Relaxed structures from a DFT study of S on P's site at the P core of the 90° Shockley partial in InP (F-43m)

They can include metastable forms and reference structures, such as a clean host or a free molecule. Learned potentials proposed many of the starting structures, and made any amorphous part.

The defect in the dipole's cell (In288P287S, charge -1), relaxed in r2SCAN:
576
Lattice="20.4103 -20.5032 0.021 22.9027 20.5032 -0.0398 0 0 16.707" pbc="T T T"
P 11.409 -10.687 0.011
P 25.87 -10.649 0.007
In 21.085 -9.827 0.007
In 28.273 -9.814 0.007
P 21.128 -7.269 0.013
P 28.301 -7.263 0.025
In 8.95 -6.37 0.009
In 23.534 -6.403 0.017
In 30.694 -6.417 0.043
P 30.781 -3.869 0.026
P 8.85 -3.814 0.01
P 16.477 -3.848 0.001
P 23.671 -3.85 0.019
In 18.923 -2.993 0.011
In 26.072 -2.963 0.015
P 19.343 -0.459 0.006
In 8.182 0.408 0.033
In 21.746 0.437 -0.002
P 22.065 2.984 0.009
P 29.314 2.951 0.028
P 14.996 3.107 -0.009
In 17.375 3.893 0.008
In 24.488 3.854 0.012
P 31.868 6.311 0.018
P 17.442 6.436 0.012
P 24.598 6.414 0.005
In 34.284 7.225 -0.027
In 19.834 7.276 0.003
In 27.019 7.263 0.007
P 12.643 9.803 -0.013
P 19.844 9.827 -0.001
P 27.051 9.827 -0.009
In 15.043 10.624 0.029
In 22.239 10.691 -0.013
In 29.474 10.677 -0.005
P 29.441 13.242 -0.026
In 17.396 14.023 -0.018
P 3.537 -0.44 0.055
P 26.371 -0.427 0.052
In 31.809 3.705 0.076
P 15.011 13.169 0.072
In 33.175 -3.059 0.232
In 14.534 0.594 0.206
P 33.906 -0.594 0.788
In 12.045 0.598 1.469
P 35.969 -0.63 1.689
P 12.749 -3.722 1.931
In 12.669 -6.302 2.028
P 29.94 -0.467 2.044
In 40.883 0.452 2.02
P 11.417 3.043 2.019
In 35.52 3.709 2.048
In 6.751 3.898 2.031
In 9.061 7.284 2.038
P 20.849 16.637 2.033
In 23.233 17.509 2.032
P 22.868 20.056 2.034
P 17.627 -17.506 2.067
In 20.034 -16.646 2.081
P 19.912 -14.092 2.086
P 27.079 -14.058 2.071
In 15.017 -13.275 2.085
In 22.317 -13.239 2.091
P 15.03 -10.694 2.087
P 22.284 -10.683 2.093
P 29.447 -10.678 2.088
In 31.857 -9.896 2.096
In 10.211 -9.772 2.103
In 17.456 -9.83 2.094
In 24.683 -9.816 2.099
P 31.845 -7.361 2.101
P 17.509 -7.264 2.105
P 24.719 -7.264 2.101
P 10.229 -7.183 2.095
In 19.935 -6.41 2.105
In 27.117 -6.408 2.106
P 20.083 -3.852 2.117
P 27.222 -3.857 2.098
P 5.224 -3.816 2.093
In 36.504 -3.132 2.064
In 22.506 -2.974 2.111
In 29.618 -3.007 2.107
In 7.646 -2.914 2.135
In 15.276 -2.932 2.068
P 15.891 -0.444 2.127
P 22.829 -0.428 2.132
In 4.785 0.432 2.122
In 18.265 0.417 2.124
In 25.236 0.466 2.122
P 4.388 2.978 2.064
P 18.502 2.973 2.097
P 25.675 3.001 2.112
In 20.896 3.845 2.104
In 28.137 3.842 2.113
In 13.78 3.944 2.055
P 35.496 6.31 2.052
P 21.005 6.404 2.094
P 28.226 6.409 2.103
P 13.835 6.479 2.087
In 30.672 7.22 2.108
In 16.244 7.255 2.098
In 23.406 7.275 2.093
P 16.248 9.8 2.109
P 23.437 9.837 2.079
P 30.704 9.809 2.083
In 18.639 10.655 2.088
In 25.848 10.697 2.078
P 18.593 13.206 2.076
P 25.813 13.26 2.06
In 20.977 14.082 2.061
In 28.23 14.126 2.064
In 34.226 -6.533 2.2
P 33.011 2.862 2.216
P 7.238 -0.375 2.251
P 34.159 -3.999 2.351
In 32.289 0.389 2.542
P 12.309 -0.419 3.859
In 37.104 0.428 3.907
P 39.587 -0.436 4.018
In 11.641 -2.886 4.09
In 1.149 0.436 4.14
In 28.816 0.42 4.115
P 14.914 2.973 4.131
P 36.848 2.969 4.11
P 7.869 3.108 4.143
In 39.285 3.837 4.105
In 10.26 3.942 4.118
P 10.252 6.484 4.128
In 34.3 7.229 4.147
P 22.18 13.23 4.149
P 29.509 13.312 4.147
In 24.581 14.092 4.147
P 24.445 16.647 4.126
In 19.645 17.528 4.101
P 21.228 -17.518 4.168
In 23.627 -16.658 4.178
P 16.273 -14.105 4.166
P 23.505 -14.104 4.179
In 18.693 -13.248 4.172
In 25.899 -13.248 4.177
P 11.416 -10.684 4.185
P 18.675 -10.687 4.177
P 25.852 -10.697 4.184
In 28.248 -9.867 4.18
In 13.829 -9.773 4.167
In 21.088 -9.831 4.181
P 21.139 -7.273 4.186
P 28.247 -7.328 4.19
P 13.857 -7.187 4.151
In 30.658 -6.585 4.192
In 16.306 -6.369 4.19
In 23.544 -6.399 4.188
In 9.03 -6.24 4.186
P 30.629 -4.067 4.176
P 37.712 -3.906 4.156
P 16.423 -3.806 4.204
P 23.686 -3.846 4.193
P 9.064 -3.632 4.194
In 3.944 -2.991 4.173
In 18.892 -2.973 4.204
In 26.091 -2.975 4.188
P 3.549 -0.447 4.168
P 26.417 -0.43 4.193
In 14.704 0.399 4.204
In 21.721 0.442 4.248
P 29.339 2.948 4.214
P 22.069 2.988 4.199
In 17.307 3.82 4.176
In 24.487 3.869 4.196
P 31.872 6.342 4.224
P 17.408 6.378 4.183
P 24.607 6.431 4.185
In 19.803 7.242 4.18
In 12.65 7.289 4.177
In 27.028 7.29 4.185
P 12.64 9.828 4.182
P 19.831 9.798 4.171
P 27.076 9.859 4.167
In 15.052 10.608 4.202
In 22.226 10.673 4.168
In 29.502 10.729 4.161
P 15.033 13.145 4.235
In 17.398 14.043 4.164
P 19.307 -0.438 4.275
In 31.838 3.756 4.301
In 32.923 -3.122 4.43
In 8.358 0.59 4.381
P 32.243 -0.639 5.06
In 10.839 0.59 5.659
P 30.208 -0.619 6.006
P 36.176 -0.501 6.05
In 40.829 0.434 6.115
P 17.601 -17.517 6.238
In 36.517 -3.048 6.224
P 11.424 3.04 6.183
In 35.638 3.84 6.245
In 13.814 3.861 6.234
P 35.557 6.403 6.235
In 9.063 7.28 6.229
P 18.601 13.192 6.239
P 25.804 13.245 6.237
In 20.977 14.093 6.231
In 28.22 14.103 6.231
P 20.842 16.651 6.194
In 23.228 17.524 6.208
P 22.86 20.074 6.176
In 20.017 -16.66 6.253
P 19.902 -14.102 6.263
P 27.079 -14.062 6.28
In 15.07 -13.223 6.257
In 22.309 -13.248 6.268
P 15.053 -10.656 6.251
P 22.278 -10.689 6.272
P 29.448 -10.676 6.271
In 31.853 -9.874 6.296
In 10.215 -9.769 6.271
In 17.479 -9.814 6.265
In 24.676 -9.822 6.268
P 17.532 -7.254 6.263
P 24.711 -7.269 6.279
P 31.846 -7.335 6.304
P 10.229 -7.181 6.272
In 34.244 -6.54 6.335
In 19.957 -6.403 6.275
In 27.112 -6.435 6.278
In 12.669 -6.302 6.263
P 27.201 -3.884 6.29
P 5.204 -3.847 6.254
P 20.114 -3.849 6.278
P 12.736 -3.718 6.273
In 29.596 -3.106 6.257
In 22.541 -2.974 6.291
In 7.614 -2.922 6.261
In 15.241 -2.915 6.314
P 6.993 -0.434 6.315
P 22.938 -0.434 6.303
In 4.627 0.426 6.292
In 18.088 0.431 6.347
In 25.348 0.461 6.308
P 4.378 2.984 6.254
P 18.472 2.974 6.276
P 25.681 3.006 6.287
In 20.878 3.842 6.279
In 28.127 3.848 6.279
In 6.752 3.89 6.259
P 13.828 6.418 6.251
P 20.994 6.402 6.273
P 28.228 6.413 6.275
In 16.23 7.231 6.271
In 23.398 7.271 6.271
In 30.66 7.265 6.288
P 16.248 9.777 6.281
P 23.432 9.831 6.258
P 30.698 9.84 6.258
In 18.638 10.641 6.257
In 25.844 10.686 6.255
P 34.204 -4.001 6.408
P 15.631 -0.376 6.436
P 33.222 2.936 6.385
In 33.885 0.455 6.681
P 10.569 -0.436 8.034
In 37.381 0.402 8.107
P 39.766 -0.455 8.247
P 21.215 -17.519 8.346
P 16.282 -14.09 8.349
In 13.842 -9.8 8.347
P 13.895 -7.229 8.327
P 37.71 -3.943 8.296
In 3.965 -2.978 8.349
In 11.267 -2.904 8.263
P 26.646 -0.425 8.314
In 1.111 0.429 8.342
In 29.146 0.416 8.303
P 36.883 2.933 8.311
P 7.927 2.985 8.326
P 29.394 2.967 8.338
P 14.992 3.109 8.348
In 10.286 3.898 8.283
In 39.291 3.851 8.302
P 10.248 6.447 8.312
In 34.306 7.25 8.329
In 12.648 7.258 8.339
P 27.053 9.825 8.348
In 22.236 10.696 8.344
P 29.44 13.245 8.33
P 22.184 13.253 8.326
In 17.403 14.015 8.323
In 24.589 14.108 8.323
P 24.456 16.664 8.3
In 19.65 17.493 8.29
In 23.611 -16.655 8.357
P 23.509 -14.095 8.358
In 18.7 -13.236 8.355
In 25.891 -13.196 8.352
P 11.417 -10.667 8.365
P 18.679 -10.674 8.358
P 25.872 -10.646 8.359
In 21.094 -9.818 8.362
In 28.275 -9.812 8.355
P 21.146 -7.258 8.369
P 28.305 -7.257 8.368
In 8.95 -6.369 8.364
In 16.336 -6.395 8.356
In 23.555 -6.389 8.371
In 30.704 -6.425 8.378
P 30.796 -3.864 8.388
P 8.849 -3.813 8.366
P 16.487 -3.841 8.356
P 23.721 -3.831 8.383
In 18.934 -2.985 8.371
In 26.135 -2.952 8.39
P 19.359 -0.451 8.37
P 3.535 -0.439 8.413
In 8.181 0.408 8.389
In 21.768 0.44 8.375
P 22.067 2.99 8.368
In 31.871 3.783 8.425
In 17.369 3.9 8.366
In 24.488 3.863 8.375
P 17.437 6.442 8.366
P 24.597 6.42 8.362
P 31.881 6.364 8.367
In 19.828 7.283 8.36
In 27.022 7.261 8.367
P 12.64 9.803 8.356
P 19.841 9.833 8.354
In 15.05 10.596 8.368
In 29.473 10.68 8.353
P 15.026 13.135 8.391
In 33.21 -3.094 8.554
In 14.526 0.598 8.565
P 34.002 -0.641 9.056
In 12.04 0.599 9.828
P 36.028 -0.656 10.008
P 12.75 -3.72 10.284
P 17.621 -17.507 10.423
In 20.03 -16.646 10.437
P 19.913 -14.091 10.442
P 27.079 -14.052 10.426
In 15.033 -13.262 10.44
In 22.319 -13.235 10.446
P 15.041 -10.682 10.441
P 22.292 -10.676 10.448
P 29.443 -10.667 10.444
In 17.467 -9.82 10.449
In 12.671 -6.299 10.382
In 36.537 -3.162 10.399
In 15.276 -2.929 10.42
In 29.656 -2.946 10.448
In 25.425 0.442 10.423
In 40.852 0.447 10.369
P 4.388 2.981 10.42
P 11.415 3.044 10.375
P 25.714 2.994 10.446
In 35.547 3.732 10.398
In 6.751 3.903 10.387
In 13.778 3.944 10.412
P 35.516 6.329 10.404
P 21.002 6.412 10.449
P 28.245 6.381 10.444
P 13.835 6.479 10.445
In 9.061 7.291 10.393
P 23.436 9.84 10.435
P 30.706 9.814 10.439
In 18.636 10.659 10.443
In 25.848 10.697 10.434
P 18.588 13.211 10.429
P 25.812 13.26 10.416
In 20.972 14.087 10.416
In 28.229 14.125 10.421
P 20.838 16.642 10.388
In 23.225 17.513 10.387
P 22.847 20.059 10.384
In 31.848 -9.878 10.46
In 10.214 -9.769 10.461
In 24.691 -9.807 10.452
P 17.523 -7.254 10.458
P 24.736 -7.251 10.458
P 31.839 -7.328 10.466
P 10.231 -7.18 10.45
In 34.259 -6.613 10.528
In 19.951 -6.4 10.459
In 27.135 -6.396 10.451
P 5.222 -3.816 10.45
P 20.111 -3.84 10.469
P 27.28 -3.84 10.49
In 22.539 -2.959 10.464
In 7.644 -2.914 10.491
P 15.891 -0.441 10.479
P 22.964 -0.422 10.451
P 30.134 -0.444 10.471
In 4.782 0.434 10.479
In 18.263 0.424 10.477
P 33.053 2.925 10.541
P 18.501 2.981 10.451
In 28.179 3.804 10.467
In 20.895 3.854 10.458
In 30.68 7.227 10.475
In 16.243 7.257 10.456
In 23.404 7.279 10.45
P 16.246 9.801 10.466
P 34.207 -4.097 10.624
P 7.235 -0.374 10.607
In 32.585 0.418 10.857
P 12.308 -0.42 12.214
In 37.059 0.402 12.295
In 11.64 -2.886 12.444
P 39.563 -0.437 12.375
P 21.228 -17.514 12.523
In 23.627 -16.652 12.532
P 16.271 -14.113 12.522
P 23.511 -14.095 12.533
In 18.69 -13.25 12.528
In 25.905 -13.232 12.532
P 11.421 -10.685 12.539
P 18.678 -10.688 12.531
P 25.867 -10.675 12.539
In 13.831 -9.771 12.52
In 21.092 -9.827 12.536
In 28.263 -9.835 12.538
P 21.15 -7.268 12.54
P 13.86 -7.186 12.503
In 16.309 -6.367 12.54
In 23.556 -6.39 12.545
In 9.029 -6.241 12.541
P 37.699 -3.908 12.525
P 23.711 -3.837 12.548
P 9.063 -3.634 12.548
In 3.938 -2.989 12.527
In 18.896 -2.968 12.545
P 3.537 -0.445 12.521
P 26.525 -0.419 12.545
In 1.134 0.437 12.492
In 21.77 0.436 12.548
P 14.915 2.973 12.484
P 22.084 2.987 12.537
P 36.834 2.953 12.471
P 7.869 3.11 12.497
In 17.306 3.826 12.531
In 39.27 3.825 12.465
In 10.259 3.946 12.473
In 24.508 3.853 12.536
P 17.407 6.385 12.542
P 24.615 6.418 12.529
P 10.252 6.489 12.482
In 19.802 7.247 12.536
In 34.305 7.226 12.503
In 12.649 7.295 12.532
In 27.039 7.273 12.526
P 12.639 9.837 12.536
P 19.828 9.803 12.528
P 27.08 9.846 12.514
In 22.223 10.676 12.523
In 29.503 10.724 12.519
P 22.174 13.235 12.505
P 29.509 13.309 12.502
In 17.398 14.044 12.522
In 24.576 14.094 12.501
P 24.437 16.649 12.48
In 19.632 17.529 12.46
P 28.262 -7.279 12.553
In 30.67 -6.548 12.566
S 30.715 -3.967 12.588
P 16.428 -3.803 12.551
In 26.115 -2.945 12.569
P 19.341 -0.436 12.602
In 14.704 0.399 12.556
In 28.994 0.379 12.648
P 29.368 2.945 12.573
P 31.883 6.334 12.578
In 15.057 10.604 12.566
P 15.035 13.139 12.603
In 33.198 -3.025 12.677
In 8.358 0.592 12.735
In 31.856 3.74 12.662
P 32.539 -0.692 13.073
In 10.84 0.592 14.012
P 36.228 -0.501 14.494
In 40.807 0.427 14.477
P 11.425 3.042 14.535
P 22.846 20.075 14.531
P 17.594 -17.52 14.596
In 20.011 -16.663 14.608
P 19.901 -14.103 14.618
P 27.081 -14.056 14.633
In 15.056 -13.237 14.61
In 22.309 -13.246 14.622
P 15.047 -10.667 14.603
P 22.282 -10.686 14.627
P 29.45 -10.665 14.626
In 31.851 -9.852 14.644
In 10.214 -9.776 14.625
In 17.472 -9.821 14.616
In 24.68 -9.814 14.625
P 17.526 -7.26 14.614
P 24.72 -7.26 14.636
P 10.229 -7.186 14.626
In 19.95 -6.407 14.624
In 12.668 -6.305 14.616
P 20.099 -3.853 14.622
P 27.252 -3.862 14.646
P 5.203 -3.847 14.605
P 12.737 -3.72 14.624
In 22.522 -2.976 14.629
In 36.515 -3.045 14.611
In 7.613 -2.922 14.613
P 22.918 -0.439 14.63
In 4.625 0.428 14.641
In 25.329 0.451 14.62
P 4.38 2.987 14.606
P 18.479 2.971 14.622
P 25.689 2.998 14.632
In 20.887 3.834 14.62
In 28.142 3.846 14.64
In 35.599 3.807 14.607
In 6.752 3.895 14.612
In 13.816 3.86 14.586
P 13.831 6.417 14.6
P 20.999 6.396 14.621
P 28.228 6.413 14.624
P 35.546 6.378 14.592
In 16.23 7.238 14.632
In 30.665 7.246 14.645
In 9.064 7.289 14.582
In 23.405 7.262 14.616
P 23.434 9.824 14.607
P 30.701 9.827 14.613
In 18.636 10.646 14.616
In 25.846 10.679 14.601
P 18.594 13.197 14.603
P 25.803 13.241 14.585
In 20.971 14.096 14.588
In 28.218 14.101 14.583
P 20.831 16.654 14.554
In 23.219 17.525 14.563
P 31.85 -7.303 14.665
In 34.255 -6.519 14.704
In 27.119 -6.407 14.655
In 15.243 -2.916 14.662
In 29.583 -2.854 14.725
P 6.992 -0.433 14.666
P 30.18 -0.434 14.723
In 18.104 0.427 14.677
P 33.195 2.877 14.748
P 16.245 9.786 14.652
P 34.188 -3.991 14.786
P 15.643 -0.378 14.78
In 33.844 0.36 14.941
P 10.571 -0.436 16.385
In 37.389 0.413 16.529
In 11.268 -2.905 16.615
P 39.773 -0.453 16.631
In 28.8 0.404 16.628
In 10.288 3.899 16.634
P 24.458 16.661 16.649
P 21.215 -17.521 16.697
In 23.611 -16.656 16.709
P 16.276 -14.092 16.703
P 23.508 -14.097 16.71
In 18.695 -13.24 16.708
In 25.891 -13.197 16.706
P 18.671 -10.68 16.711
In 13.833 -9.812 16.699
P 13.888 -7.24 16.68
In 16.328 -6.402 16.707
P 37.701 -3.937 16.682
In 3.966 -2.978 16.7
In 1.113 0.428 16.689
P 36.874 2.939 16.678
P 7.928 2.985 16.676
In 39.282 3.852 16.659
P 10.25 6.448 16.662
In 12.651 7.258 16.685
P 22.186 13.249 16.676
In 24.59 14.104 16.673
In 19.643 17.495 16.656
